First-principles data

Q: What does HSE06 on r²SCAN geometries give for an O atom (bonded to 2 In and 2 Zn; 3.89 Å from the defect) at an O vacancy (charge 0; the missing O was bonded to 1 Ga and 3 Zn; nearest metals Zn at 1.5 Å, Zn at 1.6 Å, Zn at 1.9 Å, Ga at 2.6 Å and Zn at 3.1 Å) in amorphous In-Ga-Zn-O (In:Ga:Zn = 1:3:6) (remark: such values missed their lab check; a learned potential made the glass; includes a lasting rearrangement of the glass)?
A: The ¹⁷O quadrupole coupling constant (C_Q) is 2.95 MHz.